First-principles data

mBJ gives RbGdCdSe3 [Cmcm, orthorhombic] a band gap calculated with the modified Becke–Johnson potential of 1.58 eV.
mBJ predicts that BiSbTe3 [R3m] has a band gap calculated with the modified Becke–Johnson potential of 0.35 eV.
mBJ predicts that Zn2GeTe4 [I-4] has a band gap calculated with the modified Becke–Johnson potential of 0.83 eV.